Crystal	Space group	System	Functional	Remark	Result
parallel bilayer of MoSi2N4 in AbBcBbA AbBcBbA stacking	-	at -2% biaxial strain, sites lettered from the bottom, anions in capitals	LDA	not checked against measurements	relative energy with respect to AbBcBbA BcCaCcB stacking 35.08 meV per unit cell; interlayer gap Δz between the interfacial atomic planes 3.572 Å
InAlP2 (P-4m2) with Te on 6.25% of the P sites (1.4×10²¹ cm⁻³)	-	ordered alloy, periodic array of neutral dopants, at the undoped r2SCAN lattice, no spin-orbit coupling	HSE06 on r2SCAN geometries	this method missed its lab check	theoretical ΔE_g (undoped host, same electron density, jellium background) -0.070 eV
SiO2 on (001)-oriented Si	-	Si dangling bond (backed by three Si, a model of the Pb1 centre) with B in place of the Si (charge -1; spin moment 1 μB; 1.0 Å into the Si from the interface; nearest its centre are B at 0.0 Å, Si at 2.0 Å and Si at 2.0 Å) in a stack	PBEsol on HSE06 geometries	atoms' shifts narrowly missed their lab check; one small model of the interface	defect-induced Si 2p core-level binding energy shift (initial-state approximation, single atom at 2.0 Å from the defect centre, lower-valued of 2 groups there) -0.76 eV; mean initial-state Si 2p core-electron binding energy shift (ΔCEBE) induced by the defect on 2 atoms lying 2.0 Å from its centre, the higher in value of 2 classes at that radius -0.47 eV; defect-induced ΔE_B(O 1s) (initial state, averaged over 2 atoms 3.1 Å from the defect center) -0.65 eV; initial-state O 1s binding energy shift due to the defect, for a single atom 3.2 Å from the defect centre -0.68 eV; initial-state Si 2p binding energy shift due to the defect, for a single atom 3.2 Å from the defect centre -0.43 eV; initial-state Si 2p binding energy shift due to the defect, for a single atom 3.3 Å from the defect centre -0.40 eV
clean Si(100)-p(2×2) asymmetric-dimer surface after addition of 13.5 F/nm²	-	one impact of a neutral 50 eV Ar atom, incident along the normal, aimed at a point 0.1 Å from the middle of the widest gap between the top atoms, on a line that passes 1.44 Å from F 0.5 Å below the top and 0.89 Å from Si 3.5 Å below the top, slab at 0 K, depths below the host's highest atom, negative above it	r2SCAN molecular dynamics	one trajectory, not a mean	kinetic energy of the projectile at t = 26.8 fs 41.33 eV; kinetic energy of the projectile at t = 31.4 fs 37.46 eV; kinetic energy of the projectile at t = 39 fs 11.86 eV; kinetic energy of the projectile at t = 95.3 fs 0.30 eV; kinetic energy of the projectile at t = 221.3 fs 0.44 eV; kinetic energy of the projectile at t = 347.3 fs 0.24 eV
uncovered, distorted (100) face of TaN in its cubic phase	-	surface N atom (bonded to 2 Ta, and to C of the adsorbate; 0.8 Å above the adsorbate-free surface's top heavy atom) beside reacted CF (split into C (on N and Ta) and F (on Ta)), coverage 0.65 per nm²	RPBE ΔSCF on r2SCAN+rVV10 geometries	its lab check passed, but had no case like this; the thin slab distorts; the surface is metastable, as it has a lower form; the slab is probably too thin, so it may be 0.4 eV off; other products may be lower	N 1s core-level binding energy relative to E_F (calibrated against one experimental peak) 397.32 eV; binding energy offset of the nitrogen 1s photoemission peak from the substrate's own peak -1.13 eV
gas-phase reaction MoOCl4 + SiH3OSiOSiH3 → MoO(SiCl(OSiH3)2)Cl3	-	second reactant: a molecular model of a twofold Si, which is a silylene; surface modeled: silica	ωB97X-D3(BJ)	-	S(products) − S(reactants) at 298 K and 1 bar -181.4 J/(mol K); vibrational zero-point term in Δ_rH 7.9 kJ/mol
amorphous In-Ga-Zn-O (In:Ga:Zn = 4:2:3)	-	O atom (bonded to 3 In; 2.90 Å from the defect) at an O vacancy with one H 2.8 Å away (charge -1; as H on metal; the missing O was bonded to 3 In; the metals nearest to the vacant site are In at 1.9 Å, In at 2.0 Å, In at 2.5 Å, In at 3.1 Å and In at 3.2 Å)	r2SCAN	not checked against measurements; a learned potential made the glass; metals trap two of the electrons, and in HSE06 such forms are almost never as stable as charge +1; without the cell's charged background, about 0.2 eV higher per unit of positive charge; with the core hole its sign may differ	ΔE_B(O 1s, initial state) with respect to the pristine-film O average -0.21 eV; initial-state O 1s core-level binding energy shift relative to the same atom in the defect-free structure 0.18 eV
Pt(CH3)2(CO)2 + SiCl(CH3)3 → Pt(CH3)Cl(CO)2 + Si(CH3)4 ligand-exchange transition state in the gas phase	-	singlet path	ωB97X-D3(BJ)	-	d(Pt–C) of the breaking bond 2.13 Å; Mayer bond index of the breaking Pt···C bond 0.69; d(Si–Cl) of the breaking bond 2.77 Å; Mayer bond index of the breaking Si···Cl bond 0.37; Pt-Cl distance (forming bond) 3.40 Å; Pt–Cl Mayer bond order (forming bond) 0.11
gaseous W(CO)4(PF3)	-	name: tetracarbonyl(trifluorophosphine)tungsten	G0W0@ωB97X-D3(BJ)//ωB97X-D3(BJ)	not checked against measurements	IE of occupied level 13, numbered from the top with degenerate levels merged 17.4 eV; IE of occupied level 14, numbered from the top with degenerate levels merged 18.4 eV; IE of occupied level 15, numbered from the top with degenerate levels merged 18.5 eV; IE of occupied level 16, numbered from the top with degenerate levels merged 19.1 eV; IE of occupied level 17, numbered from the top with degenerate levels merged 19.3 eV; IE of occupied level 18, numbered from the top with degenerate levels merged 19.4 eV
SiO2/GaN (polar faces)	-	O atom (bonded to 3 Si at 1.74 to 1.97 Å; 2.3 Å from the defect's centre; 1.4 Å into the amorphous SiO2 from the interface at the N face (000-1) of GaN) at an O vacancy (charge 0; 2.7 Å into the amorphous SiO2 from the interface at the N face (000-1) of GaN) in a stack	HSE06 ΔSCF	atoms' shifts narrowly missed their lab check; one small model of the interface	O 1s binding energy shift relative to the average inside the defect-free amorphous SiO2 1.00 eV
bixbyite indium oxide	-	nearest-neighbor O(i)–Mo(In) pair, charge +1, C1 symmetry	r2SCAN	-	d(O–Mo) at the defect 1.794 Å; total spin moment m_spin 0 μ_B
the reactant complex of the gas-phase abstraction IrH(CO)4 + O → Ir(CO)4 + OH	-	triplet	ωB97X-D3(BJ)	-	Ir-H bond length (bond that breaks during the reaction) 1.62 Å; Mayer bond order of the Ir–H bond broken in the reaction 0.77; O–H separation for the bond created by the reaction 3.08 Å; Mayer bond order of the O–H bond formed in the reaction 0.00
amorphous In-Ga-Zn-O (In:Ga:Zn = 3:1:1)	-	Zn atom (bonded to 4 O; 2.79 Å from the defect) at an O vacancy holding one H (charge -1; as H on metal; the missing O was bonded to 3 In and 1 Ga; nearest metals Ga at 1.6 Å, In at 1.8 Å, In at 2.3 Å, In at 2.7 Å and In at 3.4 Å)	LAK on r2SCAN geometries	such values missed their lab check; a learned potential made the glass; metals trap two of the electrons, and in HSE06 such forms are almost never as stable as charge +1	⁶⁷Zn C_Q -30.0 MHz
trimethylsilylated α-cristobalite SiO2(101) (2.4 OSiMe3/nm², 2.4 OH/nm²)	-	B atom (in BH3; bonded to 3 H, and to C and Si of the surface) of reacted BH3 (turned into CH6B (with CH3 from the slab, on Si)), coverage 0.61 per nm²	r2SCAN ΔSCF on r2SCAN+rVV10 geometries	its lab check passed, but had no case like this; one of several forms of this termination; other products may be lower	E_B(B 1s) (adsorbate-free surface E_vac = 0, calibrated to one experimental line) 194.09 eV
a single Mo adatom on graphene under 1.5% of biaxial tension	-	-	r2SCAN+rVV10	this method missed its lab check on metal adatoms; functionals disagree on its spin	atomic adsorption energy with respect to the isolated atom (negative means binding) -0.346 eV
amorphous In-Zn oxide (In:Zn = 5:1)	-	O atom (bonded to 3 In; 3.33 Å from the defect) at interstitial H (charge -1; as H on metal; nearest metals In at 1.8 Å, In at 1.9 Å, Zn at 2.2 Å, Zn at 3.5 Å and In at 3.5 Å)	HSE06 on r2SCAN geometries	such values missed their lab check; a learned potential made the glass; usually not the lowest form at this charge	¹⁷O QCC (C_Q) 5.85 MHz
vanadium	Im-3m, No. 229	in tension along [111], other stresses relaxed	r2SCAN	-	volume change at 7.5% tensile strain 0.6 %; volume change at 10% tensile strain 1.0 %; volume change at 12.5% tensile strain 1.8 %; volume change at 15% tensile strain 2.8 %; volume change at 17.5% tensile strain 3.9 %; volume change at 20% tensile strain 5.1 %
first transition state for hydrolysis of the Si-O bond of the SiO2 cluster model Si(OH)2F-OSi(OH)3 in aqueous solution	-	6 further explicit waters, in pure water, associative path; at this point: Si-O forms	B3LYP-D4/C-PCM	-	silicon–oxygen separation along the bond to the leaving group 1.615 Å; imaginary frequency (absolute value) 167 cm-1; Si-O distance (forming bond) 2.274 Å; ∠(incoming group···central atom–leaving group) 85 degrees
reaction 7/2 Ti(N(CH3)2)2Cl2(g) + 1/2 Si2Cl6(g) → TiSi(s) + 5/2 TiCl4(g) + 7 CH3NCH2(g) + 7/2 H2(g)	-	-	CCSD(T) with measured sublimation enthalpies and rev-vdW-DF2's formation energy of the solid	-	enthalpy change of the reaction at 298 K 9.65 eV
oxygen vacancy near the HfSiO4/Si(001) interface	-	2.9 Å into the amorphous HfSiO4 from interface 2, the lower (001) face of Si against HfSiO4, at a site bonded to 3 Hf	TASK	one site in one model; includes a wider rearrangement of the stack; not converged with the cell's size; a lower structure may be missing; the same calculation in HSE06 missed its lab check	E(+2/0) − E_V, with E_V of Si 0.24 eV
the reaction AlH2Br* → AlH2* + Br* on W(110)	-	-	harmonic transition-state theory on optB88-vdW//rev-vdW-DF2	the same calculation in rev-vdW-DF2 missed its lab check on barriers	base-10 logarithm of the forward reaction rate constant in s⁻¹ at 200 °C 8.1; base-10 logarithm of the forward reaction rate constant in s⁻¹ at 300 °C 9.0; base-10 logarithm of the forward reaction rate constant in s⁻¹ at 400 °C 9.5; log10 of the site-normalized backward rate constant in s⁻¹ at unit coverages, 300 °C 7.6; common logarithm of the reaction probability per molecule striking the surface from the gas at 300 °C 0.0
AlInP2	P-4m2, No. 115	Cr(i)	HSE06	a lower state may be missing; a less sure level; a charge may not be stable; this method missed its lab check on levels	zero-phonon line energy E_ZPL for capture of an electron by the defect with charge +2 2.07 eV; relaxation energy for electron capture in charge state +2 0.19 eV; average phonon energy for electron capture in charge state +2 39 meV; S (Huang–Rhys, lower bound) for e⁻ capture at q = +2 5.0; configuration-coordinate crossing-point barrier for electron capture by the +2 charge state 4.56 eV; PL band maximum ħω_max for radiative capture of a CBM electron in charge state +2 1.88 eV
amorphous oxide of Ga and Zn in the atomic ratio 1:5	-	Zn atom (bonded to 4 O; 3.39 Å from the defect) at an O vacancy (charge +2; the missing O was bonded to 2 Ga and 1 Zn; nearest metals Ga at 2.1 Å, Zn at 2.6 Å, Zn at 3.0 Å, Ga at 3.3 Å and Zn at 3.4 Å)	r2SCAN	not checked against measurements; a learned potential made the glass; without the cell's charged background, about 0.2 eV higher per unit of positive charge; with the core hole its sign may differ	ΔE_B(Zn 1s, initial state) with respect to the pristine-film Zn average -0.26 eV; initial-state Zn 1s core-level binding energy shift relative to the same atom in the defect-free structure 0.18 eV
Fe_In near the a-HfO2/a-In3GaZn2O8 interface	-	0.7 Å into the amorphous In3GaZn2O8 from interface 2, at a site bonded to 6 O	HSE06	one site in one model; the glass itself may hold the carrier; includes a wider rearrangement of the stack; not converged with the cell's size	Fermi level above the amorphous In3GaZn2O8 VBM at which charge states +2 and +1 have equal formation energy 0.17 eV; trap depth below the conduction band of amorphous In3GaZn2O8, +2/+1 transition 2.10 eV; Fermi level above the amorphous HfO2 VBM at which charge states +2 and +1 have equal formation energy 0.16 eV; trap depth below the conduction band of amorphous HfO2, +2/+1 transition 5.40 eV